crystal & system & theory & remark & intersite spread in the chemical shift of the Zn 2p photoelectron binding energy (1σ, restricted to the 26 sites where that atom is Zn) [eV] \\
\hline
amorphous oxide of In and Zn in the atomic ratio 1:3 & nearest metal to an H on metal at interstitial H (charge -1) & r2SCAN ΔSCF & not checked against measurements; a learned potential made the glass; some sites may ionize in a larger cell; some sites aren't minima in HSE06; some sites include a lasting rearrangement of the glass; most sites probably have a lower form & 0.25 \\